Simulation summary

[r²SCAN] Ag₄SO₄Te (space group P2₁3): highest polar longitudinal frequency = 1139 cm-1
[r²SCAN] Na₄NpO₄(OH)₃·2H₂O (space group P1̄): highest polar longitudinal frequency = 3747 cm-1
[r²SCAN+U and HSE06] quadruple perovskite Fe₄Cu₃GdO₁₂: highest polar longitudinal frequency = 653 cm-1
[r²SCAN] AlAg₂BS₄ (space group I4̄): highest polar longitudinal frequency = 635 cm-1
[r²SCAN and r²SCAN+rVV10] AgC₆F₅ (space group Cmcm): highest polar longitudinal frequency = 1642 cm-1
[r²SCAN and HSE06] BaCuO₄ (space group P1̄): highest polar longitudinal frequency = 1157 cm-1
[r²SCAN] ZrAgF₅ (space group Immm) (remark: has imaginary modes): highest polar longitudinal frequency = 655 cm-1
[r²SCAN+U and HSE06] CuNiO2 (space group C2/m): highest polar longitudinal frequency = 624 cm-1